Computed values

Formula  Symmetry  System  Theory  Remark  Result
NaLi4NBr2  R-3m  -  DFT-PBEsol  without LO-TO splitting  ω_max(Γ) 669 1/cm
Cd3Al2GaAs3Se3  Cm  -  DFT-PBEsol  -  atomic volume 25.2 Å³/atom
Mg-La-Pt-Pd compound Mg3La3Pt2Pd  P-62m  -  DFT-PBEsol  -  atomic volume 22.9 Å³/atom
hexagonal holmia  -  -  HSE03  not the ground state  magnetization M 1.60 μ_B/atom
Bi3TeSe3  P2_1/m  antimony incorporated on the bismuth sublattice (next to 4 Se and 2 Te), 1 out of 12  DFT-r2SCAN  -  substitutional energy 0.25 eV
lead tin sulfide (PbSnS2)  P3m1  -  HSE12s  -  mean density of states in a window of roughly ±0.4 eV centred on EF 0.015 states/eV per atom
Nb-Mn-Pd compound Nb2Mn3Pd  P6_3/mmc  platinum incorporated on the palladium sublattice, 1 out of 6  TM  -  mean density of states in a window of roughly ±0.4 eV centred on EF 0.966 states/eV per atom
Fe-Ga-Al compound FeGaAl  I4mm  neutral iron vacancy defect, periodic cell with 27 atoms  PBEsol+DMFT  -  largest paramagnetic-state d-shell local moment at long times 0.221 μB; largest instantaneous d-shell magnetic moment 1.662 μB
hafnium trisulfide  P2_1/m  gallium incorporated on the sulfur sublattice (site 2 of 3), 1 out of 24  DFT (LDA)  doubtful: it includes the strain energy of another functional's geometry  substitutional energy 1.13 eV
Ca3Pt4Ga4  I-42m  Hg substituting for Ga, 1 in 12  HSEsol  -  mean density of states in a window of roughly ±0.4 eV centred on EF 0.293 states/eV per atom
tantalum tungsten tin sulfide (TaW2SnS8)  Cm  2D form, 1-layer  r2SCAN+D3(BJ)  -  work function Φ 5.96 eV
manganese zinc carbide (Mn2ZnC)  R-3m  nitrogen incorporated on the carbon sublattice, 1 out of 7  DFT-r2SCAN  doubtful  cell spin magnetic moment 34.97 μB
CoSeS  P213  (001) surface, 5.6 Å film  PBEsol+SOC  -  ionization energy 4.89 eV
Nb-V-Fe compound Nb2V3Fe  P6_3/mmc  (10-10)-oriented surface, 12.9-Å-thick slab  DFT-PBEsol  -  mean density of states in a window of roughly ±0.2 eV centred on EF 1.268 states/eV per atom
NiCu2Sn4  C2/m  -  DFT-PBEsol  -  wavenumber of the lowest-lying optical phonon at the Brillouin zone centre (negative if imaginary) 73.42 1/cm
Ba-Pt-Zn-In compound BaPtZnIn  R3m  aluminum incorporated on the platinum sublattice, 1 out of 8  DFT-PBEsol  -  mean density of states in a window of roughly ±0.4 eV centred on EF 0.564 states/eV per atom